With DD-r2SCAN, we obtain for a complex of the C vacancy and H at an interstitial site (V_C–H_i) in 4H-CSi (h configuration on the C sublattice, M(q = +2) = 1 μ_B, M(q = +1) = 0 μ_B, with the q = +1 state metastable) (remark: one charge is never the lowest (negative U); such values missed their lab check) an emission width at 0 K (electron capture at charge +2) of 0.39 eV. Calculations on a complex of C on the Si site and C on the Si site (CSi–CSi) in beta-N4Si3 (total magnetic moment 1 μB for q = +1 and 0 μB for q = 0, metastable configuration at q = 0) with HISS (remark: the pair isn't bound at some charges; such values missed their lab check) yield an emission width at 0 K (electron capture at charge +1) of 0.74 eV and an emission width at 0 K (hole capture at charge 0) of 0.75 eV. Calculations on N at an interstitial site (N_i) in HfO4Zr in #7 (total magnetic moment 0 μB for q = -1 and 1 μB for q = -2) with HSE06 (remark: one charge is never the lowest (negative U); the host also self-traps holes; such values missed their lab check) yield an emission width at 0 K (hole capture at charge -2) of 0.70 eV. With HSE06, we obtain for Os on the Ga site (OsGa) in zinc-blende GaP in #216 (total magnetic moment 0 μB for q = +1 and 1 μB for q = 0) (remark: such values missed their lab check) an emission width at 0 K (electron capture at charge +1) of 0.15 eV and an emission width at 0 K (hole capture at charge 0) of 0.15 eV. With DD-r2SCAN, we obtain for a complex of Hf on the Si site and F at an interstitial site (Hf_Si–F_i) in α-quartz O2Si (total magnetic moment 1 μB for q = 0 and 0 μB for q = -1, metastable configuration at q = -1) (remark: such values missed their lab check) an emission width at 0 K (electron capture at charge 0) of 0.77 eV and an emission width at 0 K (hole capture at charge -1) of 0.66 eV. With HISS, we obtain for C on O's site in MgO in Fm-3m (net spin 3 μB at charge +1 and 2 μB at charge 0) (remark: such values missed their lab check) an emission width at 0 K (hole capture at charge 0) of 0.69 eV. With HISS, we obtain for a complex of Ti on the In site and the In vacancy (TiIn–VIn) in bixbyite In2O3 in #206 (In sites: CN = 6 to O, d_avg = 2.18 Å, and CN = 6 to O, d_avg = 2.19 Å, M = 1 μB (q = +1), 0 μB (q = 0)) (remark: one charge is never the lowest (negative U); the host also self-traps holes; such values missed their lab check) an emission width at 0 K (hole capture at charge 0) of 0.55 eV. With DD-r2SCAN, we obtain for a complex of B on the Al site and the N vacancy (BAl–VN) in wurtzite AlN in #186 (total magnetic moment 0 μB for q = +3 and 1 μB for q = +2) (remark: such values missed their lab check) an emission width at 0 K (electron capture at charge +3) of 0.55 eV. Calculations on Sb on the Y site (SbY) in cubic O3Y2 in #206 (on Y bonded to 6 O at 2.28 Å on average, magnetization 0 μB per cell at charge +2 and 1 μB per cell at charge +1) with HSE06 (remark: one charge is never the lowest (negative U); such values missed their lab check) yield an emission width at 0 K (electron capture at charge +2) of 0.50 eV. Calculations on Sn on Si's site next to interstitial N in diamond cubic Si in Fd-3m (net spin 1 μB at charge 0 and 0 μB at charge -1, in a metastable form at charge 0) with DD-r2SCAN (remark: such values missed their lab check) yield an emission width at 0 K (hole capture at charge -1) of 0.14 eV. With DD-r2SCAN, we obtain for F on the O site (FO) in O4SiZr in #141 (total magnetic moment 0 μB for q = +1 and 1 μB for q = 0) (remark: one charge is never the lowest (negative U); such values missed their lab check) an emission width at 0 K (hole capture at charge 0) of 0.59 eV. Calculations on a complex of In on the Ga site and the Ga vacancy (InGa–VGa) in wurtzite GaN (total magnetic moment 2 μB for q = -1 and 1 μB for q = -2, metastable configuration at q = -2) with r2SCAN (remark: such values missed their lab check) yield an emission width at 0 K (electron capture at charge -1) of 0.31 eV and an emission width at 0 K (hole capture at charge -2) of 0.31 eV. With DD-r2SCAN, we obtain for Sb on the La site (SbLa) in hexagonal La2O3 in #164 (total magnetic moment 1 μB for q = +1 and 0 μB for q = 0) (remark: one charge is never the lowest (negative U); such values missed their lab check) an emission width at 0 K (electron capture at charge +1) of 0.55 eV. With HSE06, we obtain for Mn on the B site (MnB) in c-BN (total magnetic moment 2 μB for q = +2 and 1 μB for q = +1) (remark: such values missed their lab check) an emission width at 0 K (electron capture at charge +2) of 0.52 eV. Calculations on Pd on In's site in zinc-blende InP in F-43m (net spin 3 μB at charge 0 and 2 μB at charge -1) with r2SCAN (remark: the spin is unsure; such values missed their lab check) yield an emission width at 0 K (electron capture at charge 0) of 0.12 eV and an emission width at 0 K (hole capture at charge -1) of 0.12 eV. Calculations on a complex of S on the As site and the Ga vacancy (SAs–VGa) in zinc-blende AsGa in #216 (total magnetic moment 1 μB for q = -1 and 0 μB for q = -2) with HSE06 (remark: such values missed their lab check) yield an emission width at 0 K (electron capture at charge -1) of 0.12 eV and an emission width at 0 K (hole capture at charge -2) of 0.10 eV.